DFT results

TiMoAg₂Al₄ (space group P4/mmm, No. 123), W_Mo defect, 1-in-4 replacement by DFT (PBEsol) -> substitution energy 0.78 eV
Na₃LiBr₃Cl (space group R3m, No. 160) by DFT (PBE) -> shear modulus (Hill average) 3.45 GPa, Young's modulus (Hill average) 9.65 GPa, highest zone-centre vibration of the computed cell 284.8 cm⁻¹, energy of mixing from Na3LiBr4 and Na3LiCl4 in the P-43m structure 1.949 meV/atom, Poisson's ratio (Hill average) 0.398, longitudinal speed of sound in a polycrystal 2.986 km/s
Hf2TaC3 (space group I4/mmm), (001) surface, 20.6 Å film by DFT (PBEsol) (remark: doubtful: it includes the strain energy of another functional's geometry) -> surface energy 1.92 J/m²
AgInTe₂ (space group R3m, No. 160), (112̄0) slab, 8.8 Å slab by PW91 -> ionization energy 4.58 eV
NiAgCu₂ (space group I4̄m2, No. 119) by DFT-LDA -> density of states within about 0.2 eV of the Fermi level 0.475 states/eV per atom, mean Fermi velocity 5.766 10⁵ m/s
ZrSn₄S₁₀ (space group P3̄m1, No. 164), Snᵢ⁰ defect, supercell of 45 atoms by PBE+D3(BJ) -> largest spin moment on one atom 0.001 μB
Nb₂V₂CN₃ (space group Cm, No. 8) by PET-MAD-S 1.6 (machine-learned potential) -> formation energy -1.05 eV per atom
L10 CoPt (space group P4/mmm, No. 123), (110) slab, 9.4 Å slab by DFT (PBEsol) -> magnetic moment 1.17 μB per atom